the aqueous oxidation of the Si-H bond of Si-H at a corner of a ten-atom cage cut from silicon and capped with H, as on a (111) face (a cluster model of silicon) by ClO⁻ (3 additional explicit water molecules, 1 M etchant, stepwise oxidation) was studied in ωB97M-V/C-PCM//B3LYP-D4 (remark: this method missed its lab check), where its ΔG of the reactant complex vs. separated reactants (25 °C) equals 34.0 kJ/mol, its G(TS1) − G(separated reactants) for Si–O formation at 25 °C equals 55.6 kJ/mol, its ΔG(INT) vs. separated reactants (adduct, 25 °C) equals 41.1 kJ/mol, its relative free energy of the second TS (reference: separated reactants), H–O bond forming as the Si–H and O–Cl bonds break, 25 °C equals 93.2 kJ/mol and its ΔG(separated reactants → product complex) at 25 °C equals -364.7 kJ/mol.
gaseous Al(CH2SiMe3)Cl2 (name: dichloro(trimethylsilylmethyl)aluminium) was studied in binary-encounter-Bethe (BEB) theory on G0W0 levels//ωB97X-D3(BJ) (remark: not checked against measurements), where its Maxwellian-averaged ionization rate coefficient at an electron temperature of 2 eV equals 4.7e-16 m³/s, its Maxwellian-averaged ionization rate coefficient at an electron temperature of 3 eV equals 4.5e-15 m³/s, its Maxwellian-averaged ionization rate coefficient at an electron temperature of 5 eV equals 3.3e-14 m³/s and its Maxwellian-averaged ionization rate coefficient at an electron temperature of 10 eV equals 1.8e-13 m³/s.
Within r²SCAN+rVV10, a surface Cu atom (bonded to O, and to O of the adsorbate; 0.6 Å below the adsorbate-free surface's top heavy atom) beside intact adsorbed EtOH on clean Cu2O(111) (at a coverage of 0.81/nm²) (remark: another termination may be more stable; the surface is metastable, as it has a lower form; includes a rearrangement of the slab) is found to have a Cu–O bond length of 1.84 angstrom and a surface–adsorbate Cu–O bond length of 1.92 angstrom.
Within r²SCAN+rVV10, the reaction AlI3* → Al vacancy + AlI3(g) at a top Al atom (originally bonded to 5 F) on (11-20) face of alpha-AlF3 (surface unit cell of 1.39 nm²) (remark: not checked against measurements; a state may be metastable) is found to have an energy change on desorption of the etch product of 2.64 eV.
Within PBEsol, polar orthorhombic (Pca21) ZrO2 with Ga on 6.25% of the cation sites and compensating vacancies on 1.56% of the O sites ((001) film at 0% biaxial strain, one quasi-random Zr30Ga2O63 cell, uniform polarization reversal with the polar and spacer layers swapping roles) (remark: not checked against measurements) is found to have a polarization reversal barrier of 26.4 meV per formula unit, a relative energy of the reversed state (initial state = 0, dopants not redistributed) of 20.8 meV per formula unit and a ferroelectric polarization Ps along c, half of the total reversal 2P_s of 43.0 μC/cm2.
The N_i defect in 3C-CSi (M_tot = 1 μ_B at q = 0, M_tot = 0 μ_B at q = -1) was studied in HSE06 (remark: a lower electronic state was found; such values missed their lab check), where its relaxation energy in charge state 0, from the equilibrium geometry of charge state -1 equals 0.80 eV, its Huang-Rhys parameter for charge state 0, from the relaxed geometry of charge state -1 equals 20, its effective phonon energy ħΩ in charge state 0, along the 0/-1 configuration coordinate equals 38 meV, its relaxation energy in charge state -1, from the equilibrium geometry of charge state 0 equals 1.03 eV, its Huang-Rhys parameter for charge state -1, from the relaxed geometry of charge state 0 equals 17 and its effective phonon energy ħΩ in charge state -1, along the 0/-1 configuration coordinate equals 58 meV.
Within rev-vdW-DF2, the conversion of Ni(CH3N(CH2)CH2CH2N(CH3)CH3) to Ni plus CH3N(CH2)CH2CH2N(CH3)CH3 (all adsorbed) on a NiAl(100) slab terminated by Al atoms (remark: this method puts whole depositions too far uphill) is found to have a surface reaction energy ΔE, each adsorbate in its own cell of 0.33 eV.
MgZnO2 (Pmc2₁) with 6.25% Ge substitution for Zn (1.3×10²¹ cm⁻³) (long-range-ordered alloy, q = 0 dopant with periodic images, r2SCAN lattice of the undoped host, site point group m, no SOC) was studied in r²SCAN (remark: not checked against measurements; another form is close in energy, and other methods may prefer it), where its doping-induced shift of the lowest sublevel of the split valence band edge equals -0.231 eV, its VBM spectral weight (lowest split component) equals 13 %, its valence band edge shift due to doping (second split component from the bottom) equals 0.049 eV and its spectral weight carried by the second-lowest component of the split valence band maximum equals 67 %.
Sn on P's site in zinc-blende GaP (F-43m) (charge 0, spin 1/2, about C1 symmetry) was studied in PBEsol on HSE06 geometries, where its total spin-up minus spin-down population of the Ga atoms equals 0.30 electrons, its total spin-up minus spin-down population of the P atoms equals 0.49 electrons and its total spin-up minus spin-down population of the Sn atoms equals 0.21 electrons.
a single Cl adatom on Mg(0001) was studied in PBEsol (remark: not checked against measurements), where its adatom adsorption energy, E_ads = E(slab+atom) − E(slab) − E(atom) equals -4.271 eV.
Within HSE06 on r²SCAN+rVV10 geometries, wurtzite AlN co-doped with Zn (16.7% of cation sites) and Ti (16.7% of cation sites) ((0001)-oriented film at +2% biaxial strain, single Al32Zn8Ti8N48 special quasirandom structure, lowest unconstrained polarization-switching path found for 48 formula units) is found to have a theoretical electronic band gap (at the transition state) of 1.99 eV.
wurtzite Zn0.67Mg0.33O doped with Ce (2.08% of cation sites), charge-compensated by cation vacancies (2.08% of cation sites) (fully relaxed, one Zn30Mg16CeO48 SQS, uniform switching through the layered hexagonal (P6_3/mmc) structure) was studied in r²SCAN+rVV10 (remark: not checked against measurements), where its relative energy of the reversed state (initial state = 0, dopants not redistributed) equals 0.8 meV per formula unit and its ferroelectric polarization Ps along c, half of the total reversal 2P_s equals 85.4 μC/cm2.
Within PBEsol on rescaled r²SCAN geometries, interstitial O paired with Ti substituting for Rh in Rh (Fm-3m) (supercell size: 108 sites) (remark: not checked against measurements; the interaction reaches far, so further shells and periodic images may matter; only an order of magnitude, with no vibrational entropy) is found to have a log10 of the equilibrium association constant K = [XY]/([X][Y]) in dilute solution at 100 °C (pair and free-solute concentrations per host atom) of 12.1 and a log10 of the equilibrium association constant K = [XY]/([X][Y]) in dilute solution at 400 °C (pair and free-solute concentrations per host atom) of 7.0.
Within LAK on r²SCAN geometries, a Ga atom (neighbours O at 1.80, 1.86 and 1.87 Å; nearest metal Zn at 2.62 Å; 2.28 Å from the defect) with the most spin in its sphere at an O vacancy holding one H (charge 0; as H on metal; the missing O was bonded to 2 Ga and 2 Zn; nearest metals Zn at 2.0 Å, Zn at 2.1 Å, Ga at 2.1 Å, Ga at 2.3 Å and Zn at 3.1 Å) in amorphous In-Ga-Zn oxide (In:Ga:Zn = 1:3:6) (remark: not checked against measurements; a learned potential made the glass; the isotropic part lacks core polarization; this form is never the stable one in HSE06) is found to have an isotropic ⁶⁹Ga hyperfine interaction A_iso of 1373 MHz, a principal ⁶⁹Ga hyperfine coupling constant of smallest magnitude of 1298 MHz, an intermediate-magnitude principal value of the ⁶⁹Ga hyperfine tensor of 1303 MHz and a largest-magnitude ⁶⁹Ga A-tensor principal component of 1519 MHz.
The band of the rock of CH3 bonded to N (the 2nd highest in wavenumber of 3 such; 3 modes per cell) at the reacting site after the step N-H* + Hf(NMe2)4 → N-Hf(NMe2)3* + HNMe2 on β-Si3N4(10-10) with surface densities of 4.5 nm⁻² for NH2 and 4.5 nm⁻² for NH (1.3 nm² supercell) was studied in PBEsol (remark: such values missed their lab check in r2SCAN+rVV10; the product may have lower forms), where its harmonic vibrational frequency (intensity-weighted average) equals 1100 1/cm.
substitutional Cl on the O site in amorphous Ga-Zn-O (Ga:Zn = 2:1) (site mean) was studied in HSE06 (relaxed in HSE06) (remark: a learned potential made the glass; not checked against measurements; a lower hop is often missed; one hop doesn't show how mobile it is), where its lowest Cl hopping barrier, q = +1 equals 1.75 eV.